DFT results

With DD-RSH-CAM, we obtain for titanium substituting for hafnium in ferroelectric orthorhombic HfO$_2$ a d$_{NN}$(Ti–O) at q = +2 of 1.85 Å, a distance of the Ti atom from the lattice site, charge +2 of 0.37 Å, a d$_{NN}$(Ti–O) at q = 0 of 1.85 Å, a distance of the Ti atom from the lattice site, charge 0 of 0.10 Å, a d$_{NN}$(Ti–O) at q = -1 of 2.01 Å and a distance of the Ti atom from the lattice site, charge -1 of 0.07 Å.